orthorhombic As2 Ga1 Li1 Na2 in Cmce, #64 was studied in HSE06, where its total magnetic moment per atom equals 0.00 μ_B/atom. rhombohedral Al1 B2 O6 Sc1 in R-3, #148 was studied in r²SCAN, where its shear modulus equals 112 GPa and its modulus of elasticity in tension equals 284 GPa. Within r²SCAN, orthorhombic La1 P1 S3 in Pna2_1, #33 is found to have a V/N of 22.9 Å3/atom. A (100)-oriented surface of tetragonal Ac1 Ga3 Ni1 in I4mm, #107 (spin polarization neglected) was studied in r²SCAN, where its E_surf equals 1.15 J/m^2. Pt3In2 in P63/mmc was studied in the RPA on formation and cohesion (on r2SCAN's orbitals), where its RPA atomization energy per atom equals 4.89 eV atom⁻¹. Within r2SCAN+U, Li8Mn5O10 in P1 is found to have a bulk modulus B0 of 93 GPa. Fe9Co7 in Pm-3m was studied in r²SCAN, where its V/N equals 11.4 Å3/atom. Within r²SCAN, Fe3NiP2 in Pmc21 (remark: the magnetic order is undecided) is found to have a maximum local moment m_max of 2.47 μ_B, a saturation magnetisation μ_0M_s of 0.73 T, a magnitude of the spin polarisation P at the Fermi energy of 60 % and an energy of the lowest non-ferromagnetic order relative to the ferromagnetic state of 2 meV per magnetic atom. perovskite DyVO3 was studied in r2SCAN+U, where its shear modulus equals 95 GPa and its modulus of elasticity in tension equals 246 GPa. A (10-10)-oriented surface of hexagonal strontium hydroxide chloride in P6_3mc, #186 was studied in r²SCAN, where its E_surf equals 0.41 J/m^2. Cd2OS in I-42d was studied in a photovoltaic cell's simulation (drift-diffusion, with HSE06's gap and AMSET on r2SCAN+U's bands), where its power conversion efficiency under lamp illumination equals 15.695 %, its fill factor (FF) under the lamp equals 70 %, its Isc per watt of incident lamp light equals 454 mA/W and its Voc (lamp illumination) equals 0.50 V. Within r²SCAN, tetragonal Hg1 Li1 P1 S4 in I-4, #82 is found to have a density ρ of 3.68 g cm⁻³, a formation energy with respect to competing phases of -1 meV atom⁻¹ and a cohesive energy (E_coh) of 3.05 eV atom⁻¹. cubic Co2 Fe1 Si1 in Fm-3m, #225 was studied in OFR2, where its V/N equals 10.8 Å3/atom. Within G0W0 from r2SCAN, before the exciton, cubic Hg3 S4 Zn1 in P-43m, #215 is found to have a calculated G₀W₀ quasiparticle gap (excitonic effects neglected) of 0.93 eV. The (010) surface of Ca2NdRuO6 in Pc was studied in r²SCAN, where its E_surf equals 1.19 J/m^2. Within diffusion Monte Carlo on cohesion (with LDA's fixed nodes, against r2SCAN+rVV10), trigonal Al1 Se3 Si1 in P-31m, #162 is found to have a cohesive energy correction ΔE_coh from diffusion quantum Monte Carlo of -0.12 eV atom⁻¹. monoclinic chromium(IV) fluoride in C2/c, #15 was studied in r2SCAN+DMFT at 600 K, where its proportion of the DMFT states at the poorer bandgap edge belonging to one kind of magnetic ion equals 80 % and its mean long-time local moment on chromium in dynamical mean-field theory equals 1.96 μ_B. Sr2ZnTeO6 in C2/m was studied in r²SCAN, where its density ρ equals 6.14 g cm⁻³, its formation energy with respect to competing phases equals 6 meV atom⁻¹ and its cohesive energy (E_coh) equals 4.66 eV atom⁻¹. tetragonal Cs3 F7 Si1 in P4/mbm, #127 was studied in r²SCAN, where its density ρ equals 4.42 g cm⁻³, its formation energy with respect to competing phases equals -6 meV atom⁻¹ and its cohesive energy (E_coh) equals 4.50 eV atom⁻¹. Within r²SCAN, CaNiAs2 in P21/m is found to have a V/N of 19.4 Å3/atom. hexagonal Al3 Ni2 Sc3 in P-62m, #189 was studied in r²SCAN, where its shear modulus equals 47.7 GPa and its modulus of elasticity in tension equals 124 GPa. Within r²SCAN, MnPd15Sn4 in P4/mmm is found to have a bulk modulus B0 of 165 GPa. Within r²SCAN, chalcopyrite zinc silicon diarsenide is found to have a total magnetic moment per atom of 0.00 μ_B/atom. Within r²SCAN, tetragonal Nb4N3 is found to have a shear modulus of 156 GPa and a modulus of elasticity in tension of 398 GPa. Within r²SCAN, a (111)-oriented surface of orthorhombic Au3 Rh3 Sc2 in Pmmm, #47 is found to have a work function φ of 4.33 eV. orthorhombic Sn6 Sr2 Zn3 in Cmcm, #63 was studied in HSE06, where its calculated VBM–CBM gap equals 0.00 eV. Within AFQMC on cohesion (with the RPA's size correction), monoclinic Al3 B1 N4 in Cm, #8 is found to have an E_coh (AFQMC) of 5.83 eV atom⁻¹ and a fraction of the cohesive energy due to electron correlation of 35 %. Within r²SCAN, YScSi in I4/mmm is found to have a V/N of 22.9 Å3/atom. Within PBEsol+DMFT at 600 K, paramagnetic, Fe2O3 in Ia-3 is found to have a maximum instantaneous local moment along a single axis (DMFT) of 4.75 μ_B, a largest dynamically screened local magnetic moment along a single axis in the paramagnetic phase (DMFT) of 4.72 μ_B and a DMFT band gap in the paramagnetic phase of 4.0 eV. Experiment gives it a band gap of 1.9 eV (β). Within HSE06, triclinic Bi6 O20 Sr1 V4 in P-1, #2 is found to have a V/N of 15.3 Å3/atom. Within r2SCAN+rVV10, a (120)-oriented surface of orthorhombic Cd4 O1 S3 in Pmn2_1, #31 is found to have an E_surf of 0.60 J/m^2. Within r²SCAN, rhombohedral Ge3 Ir2 in R-3c, #167 is found to have a density ρ of 11.11 g cm⁻³, a formation energy with respect to competing phases of 79 meV atom⁻¹, a cohesive energy (E_coh) of 5.42 eV atom⁻¹ and an electronic DOS g(EF) of 0.61 per eV per atom.